{"formula": "Sc4MgRhIr2", "sg": "R-3m, #166", "xc": "r²SCAN", "formation energy [eV per atom]": -0.89}
{"formula": "AuNb4P2S20", "sg": "C2/c, #15", "xc": "r2SCAN+rVV10", "formation energy [eV per atom]": -0.67}
{"formula": "Sr3ReH7", "sg": "P6_3/mmc, #194", "xc": "r²SCAN", "formation energy [eV per atom]": -0.52}
{"formula": "Co2NbSe3", "sg": "P21/m", "xc": "r2SCAN+rVV10", "formation energy [eV per atom]": -0.54}
{"formula": "K3Ag2FeF9", "sg": "C2/m", "xc": "r2SCAN+U", "formation energy [eV per atom]": -2.39}
{"formula": "Mg4PtGa3", "sg": "Pmm2, #25", "xc": "r²SCAN", "formation energy [eV per atom]": -0.37}
{"formula": "KNi2Te3", "sg": "P-3m1, #164", "xc": "r2SCAN+rVV10", "formation energy [eV per atom]": -0.42}
{"formula": "Sr2LuCrO6", "sg": "C2/m, #12", "xc": "r2SCAN+U", "formation energy [eV per atom]": -2.94}
{"formula": "GaCrAsO6", "sg": "P42nm", "xc": "r2SCAN+U", "formation energy [eV per atom]": -1.82}
{"formula": "C14H22N2NiO4S4", "sg": "P-1, #2", "xc": "r2SCAN+rVV10", "formation energy [eV per atom]": -0.30}
{"formula": "SrYMg4", "sg": "F-43m, #216", "xc": "r²SCAN", "formation energy [eV per atom]": -0.08}
{"formula": "Ag3ZrCl8", "sg": "C222, #21", "xc": "r2SCAN+rVV10", "formation energy [eV per atom]": -1.25}
{"formula": "LaUMoO6", "sg": "P-31c, #163", "xc": "r2SCAN+U", "formation energy [eV per atom]": -3.07}
{"formula": "Sc4IrGa3", "sg": "Pmm2, #25", "xc": "r²SCAN", "formation energy [eV per atom]": -0.76}
{"formula": "CsPuO4", "sg": "P2_1/c, #14", "xc": "r2SCAN+U", "formation energy [eV per atom]": -2.35}
{"formula": "ZnInGa", "sg": "C2/m, #12", "xc": "r²SCAN", "formation energy [eV per atom]": 0.06}
{"formula": "RbK3Ag2Bi2", "sg": "Pm", "xc": "r2SCAN+rVV10", "formation energy [eV per atom]": -0.39}
{"formula": "Sr2BiAlTe5", "sg": "Cmc2_1, #36", "xc": "r2SCAN+rVV10", "formation energy [eV per atom]": -1.13}
{"formula": "Y6Al2Sb", "sg": "Immm, #71", "xc": "r²SCAN", "formation energy [eV per atom]": -0.48}
{"formula": "Rb2RhSe2", "sg": "Immm, #71", "xc": "r2SCAN+rVV10", "formation energy [eV per atom]": -0.91}
{"formula": "FrWCl6", "sg": "C2/c, #15", "xc": "r2SCAN+U+rVV10", "formation energy [eV per atom]": -1.36}
{"formula": "YMnB", "sg": "P4/nmm, #129", "xc": "r2SCAN+rVV10", "formation energy [eV per atom]": -0.33}
{"formula": "La3AgGa2", "sg": "P4/mmm", "xc": "r²SCAN", "formation energy [eV per atom]": -0.50}
{"formula": "MgNi4B4", "sg": "P42/n", "xc": "r²SCAN", "formation energy [eV per atom]": -0.22}